First-principles data

## ScMo3 (Immm)
r²SCAN results
energy width ΔE of the hyperbolic window: 0.00 eV
avg. Im ε_inter for λ from 800 to 2500 nm: 50

## tetragonal Sc4HfAl3 (P4/mmm, no. 123)
r²SCAN results
energy width ΔE of the hyperbolic window: 0.00 eV
avg. Im ε_inter for λ from 800 to 2500 nm: 32

## tetragonal ScZr12In3 (P4/mmm, no. 123)
r²SCAN results
energy width ΔE of the hyperbolic window: 0.00 eV
avg. Im ε_inter for λ from 800 to 2500 nm: 53

## hexagonal Ti10Al3Sb3 (P-62m, no. 189)
r²SCAN results
energy width ΔE of the hyperbolic window: 0.00 eV
avg. Im ε_inter for λ from 800 to 2500 nm: 36

## orthorhombic La2Ag4In5 (Immm, no. 71)
r²SCAN results
energy width ΔE of the hyperbolic window: 0.00 eV
avg. Im ε_inter for λ from 800 to 2500 nm: 42

## HfZr2Pt (P4/mmm)
r²SCAN results
energy width ΔE of the hyperbolic window: 0.00 eV
avg. Im ε_inter for λ from 800 to 2500 nm: 45

## trigonal Ba3Sr2In4 (P-3m1, no. 164)
r²SCAN results
energy width ΔE of the hyperbolic window: 0.00 eV
avg. Im ε_inter for λ from 800 to 2500 nm: 31

## trigonal Zr3CBiN (P-3m1, no. 164)
r²SCAN results
energy width ΔE of the hyperbolic window: 0.00 eV
avg. Im ε_inter for λ from 800 to 2500 nm: 47